Q: What does r2SCAN+rVV10 give for one Xe atom in Si4O5N2 with an amorphous structure (lowest-energy interstitial site of one cell, centre 2.58 Å from the nearest pristine host atom, shortest contact with the host Xe···O 2.91 Å, static configuration) (remark: a learned potential made the glass)?
A: The highest harmonic vibrational wavenumber of the guest in the rigid glass is 120 cm⁻¹, the harmonic vibrational frequency of the guest's 2nd highest mode with the glass atoms frozen is 80 cm⁻¹ and the harmonic vibrational frequency of the guest's 3rd highest mode with the glass atoms frozen is 60 cm⁻¹.

Task: estimate the RPBE//r2SCAN+rVV10 result for the reaction Cd(hfac)2* → Cd vacancy + Cd(hfac)2(g) at a top Cd atom (originally bonded to 7 F) on (111) surface of CdF2 (lateral cell area of 1.50 nm²) (remark: not checked against measurements).
Answer: etch product desorption energy -0.72 eV